Computed values

Calculations on the (110) surface of Li₄BaP₂ in I4₁/amd (6.6 Å film) with PBEsol yield an electron affinity of 2.18 eV.

Calculations on the (0001) surface of beta-trisilicon tetranitride (4.4 Å film) with HSE06@PBE yield an electron affinity of 4.08 eV. When Si3N4 (amorphous) is measured, the electron affinity is 2.1 eV.

Calculations on the (100) surface of GaAl₄As₅ in Imm2 (8.0 Å film) with PBEsol yield an electron affinity of 4.24 eV.

Calculations on the (100) surface of Ge in I4/mmm (10.3 Å film, hydrogen-capped) with LDA yield an electron affinity of 3.99 eV.

Calculations on the (11-20) surface of CuPt-ordered Ga2PAs in R3m (5.8 Å film) with PBEsol yield an electron affinity of 5.03 eV.

With PBE0@PBE, we obtain for the (001) surface of t-lanthanum orthoniobate (5.9 Å film) an electron affinity of 1.33 eV.

With PBEsol, we obtain for the (11-20) surface of SnCSi6 in R3m (3.8 Å film) an electron affinity of 4.53 eV.

With PBEsol, we obtain for the point defect Ge(N) in a sheet of boron nitride (1 in 16) an electron affinity of 4.71 eV.

With HSE06@PBE, we obtain for a (010) film of CsRbAu2Se2 (about 11 Å thick (on the ordered crystal's own axes), with Ag for the outermost Rb) an electron affinity of 3.28 eV.

With r2SCAN+D4, we obtain for a freestanding sheet of aluminium monoselenide in C2/m (4 layers) an electron affinity of 3.46 eV.

Calculations on the (001) surface of clinopyroxene magnesium metagermanate in C2/c (7.7 Å film) with PBE yield an electron affinity of 4.76 eV.

Calculations on the (010) surface of B₃SbAs₂ in Imm2 (15.7 Å film) with HSEsol yield an electron affinity of 4.58 eV.

With HSE06+D3(BJ), we obtain for a (110)-oriented film of zinc monosulfide (about 10 Å thick) an electron affinity of 3.07 eV.

With HSE06@PBE, we obtain for a sheet of 3R-MoSe2 in R3m (2 layers) (remark: doubtful) an electron affinity of 3.54 eV.

With PBEsol, we obtain for the (100) surface of Cd₃STe₂ in I4̄m2 (9.1 Å film) an electron affinity of 4.28 eV.

With HSEsol, we obtain for the (110) surface of chalcopyrite copper indium selenide (4.1 Å film) an electron affinity of 3.81 eV. Measurements on CuInSe2 (chalcopyrite, I-42d) find an electron affinity of 4.58 eV (300 K).